Simulation summary

Within DFT-PBEsol, the Li_{Ag} defect in RhAgF6 in R-3 (1 in 4) is found to have a N(E) within ~0.4 eV of EF of 0.622 states/eV per atom, a spin polarization near EF of -56.99 %, a cell spin magnetic moment of 7.992 Bohr magnetons and a largest atomic spin magnetic moment of 0.865 Bohr magnetons.